Crystal; Symmetry; Case; Method; Remark; Defect–defect interaction energy (negative if attractive) [eV]
monoclinic Ta₂Fe₇NiRh₂; Pm, no. 6; far configuration; DFT-HSE06; doubtful: it includes the strain energy of another functional's geometry; -0.102
triclinic ordered Sr₁.₅Ca₇.₅BiTe₈; P1, no. 1; two solute atoms near each other; DFT-HSE06; doubtful: it includes the strain energy of another functional's geometry; -1.398
monoclinic Ti₂V₁₃W₁₂; Cm, no. 8; far configuration; TM; doubtful: it includes the strain energy of another functional's geometry; -0.173
orthorhombic Rh₃Al₂Pt₂₂; Fmm2, no. 42; middle impurity pair; MACE-MPA-0 (machine-learned potential); -; 0.155
triclinic Sc₁₁Ti₂Cu₁₃O₂₆; P1̄, no. 2; two solute atoms near each other; DFT-HSE06; doubtful: it includes the strain energy of another functional's geometry; -0.083
Zr4IrPt7Ag4; Immm; middle pair; DFT-HSE06; doubtful: it includes the strain energy of another functional's geometry; 0.009
monoclinic Cd₉SnSe₈; Cm, no. 8; two solute atoms near each other; DFT-PBEsol; -; -1.613
trigonal Ta₉MoNb₂C₆; P3m1, no. 156; middle impurity pair; DFT-PBEsol; doubtful: the reference from which the result counts may be unsound; -0.082
AlZn5SeTe5; Aem2; middle pair; AM05; doubtful: it includes the strain energy of another functional's geometry; 0.055
triclinic Rb₆Zr₃S₂F₁₆; P1, no. 1; middle impurity pair; r2SCANh; doubtful: it includes the strain energy of another functional's geometry; -2.884
triclinic In₇Al₂₈As₁₂S₂Sb₂₁; P1, no. 1; middle impurity pair; rev-vdW-DF2; doubtful: it includes the strain energy of another functional's geometry; 0.192
monoclinic Cu₁₀Sn₅Te₁₃I₂; Cm, no. 8; middle impurity pair; DFT (LDA); doubtful: it includes the strain energy of another functional's geometry; -0.516
orthorhombic Ti₁₁SbAl₄C₈; Aem2, no. 39; far configuration; PET-OMat-S (machine-learned potential); -; 0.217
Ta9Re2Si16; C2; middle pair; r2SCAN+SOC; doubtful: it includes the strain energy of another functional's geometry; -0.956
Al27Cu2Ni16; C2/m; close pair; mBEEF; doubtful: it includes the strain energy of another functional's geometry; 0.011
rhombohedral Nb₈FeS₉; R3m, no. 160; two solute atoms near each other; r2SCAN+rVV10; doubtful: the cells may be in different spin or electronic states, so their differences needn't come from the stated change; -0.774
triclinic Sb₁₂Se₂Te₂₁; P1, no. 1; far configuration; vdW-DF-C09; doubtful: it includes the strain energy of another functional's geometry; -0.657
triclinic Nb₂Mo₂O₉N; P1, no. 1; two solute atoms near each other; MS-B86bl; doubtful: it includes the strain energy of another functional's geometry; -0.783
monoclinic Mg₂Ac₄Ni₂O₁₁N; Pm, no. 6; far configuration; r2SCAN+rVV10; doubtful: it includes the strain energy of another functional's geometry; -0.395
monoclinic Cu₄Hg₂Sn₂Te₇I; Cm, no. 8; far configuration; DFT-HSE06; doubtful: it includes the strain energy of another functional's geometry; -0.294
triclinic Ta₉As₂Te₁₆; P1, no. 1; middle impurity pair; HISS; doubtful: it includes the strain energy of another functional's geometry; 0.112
triclinic Cu₂As₂ClF₉; P1, no. 1; two solute atoms near each other; DFT (LDA); "not the ground state; doubtful: it includes the strain energy of another functional's geometry"; 0.066
monoclinic Hf₂Sn₂Ge₄SO₁₅; Cm, no. 8; middle impurity pair; mBEEF; doubtful: it includes the strain energy of another functional's geometry; -0.357
triclinic Y₃Sc₂AlPN₅; P1, no. 1; middle impurity pair; r2SCANh; doubtful: it includes the strain energy of another functional's geometry; 0.313
W2Mo2Si6GeC9; R3m; middle pair; DFT-r2SCAN; doubtful: the reference from which the result counts may be unsound; -2.709
triclinic CdIn₇P₄As₃Sb; P1, no. 1; two solute atoms near each other; WC; doubtful: it includes the strain energy of another functional's geometry; 0.279
monoclinic WSi₇GeC₇; Cm, no. 8; two solute atoms near each other; SevenNet-0 (machine-learned potential); doubtful: the cells may differ in a second way, such as a distortion that only some of them made, so their differences needn't come from the stated change; -0.461
Al13Ge2P10Sb5; P1; close pair; HISS; doubtful: it includes the strain energy of another functional's geometry; 0.226
Sc3Ru3ZnGa8; R3m; close pair; DFT-HSE06; doubtful: it includes the strain energy of another functional's geometry; 0.033
orthorhombic Ni₇AgB₄; Amm2, no. 38; far configuration; AM05; doubtful: it includes the strain energy of another functional's geometry; -0.211
Rh6Bi3Te8Se; P1; far pair; r2SCAN+SOC; doubtful: it includes the strain energy of another functional's geometry; -0.021
orthorhombic Ti₉Fe₂Au₁₆; Imm2, no. 44; middle impurity pair; OFR2; doubtful: it includes the strain energy of another functional's geometry; 0.175